First-principles data

gas-phase dissociative ionization e⁻ + Y(NH2)(NEtMe)2 → Y(NEtMe)2⁺ (rearranged) + NH2 + 2 e⁻; ωB97M-V//ωB97X-D3(BJ) (remark: not checked against measurements); 0 K thermochemical limit for the reaction 9.02 eV
gas-phase dissociative electron attachment e⁻ + As(OEt)3 → As(OEt)2 + OEt⁻; CCSD(T)//ωB97X-D3(BJ) (remark: not checked against measurements); 0 K thermochemical limit for the reaction 1.78 eV
gas-phase ion-pair formation e⁻ + Zr(NMe2)3(SMe) → Zr(NMe2)2(SMe)⁺ + NMe2⁻ + e⁻; ωB97M-V//ωB97X-D3(BJ) (remark: not checked against measurements); 0 K thermochemical limit for the reaction 8.94 eV
the gas-phase dissociative ionization e⁻ + Te(OH)(OtBu) → Te(OtBu) + OH⁺ + 2 e⁻; PBE0-D3(BJ)//ωB97X-D3(BJ) (remark: not checked against measurements); 0 K thermochemical limit for the reaction 15.72 eV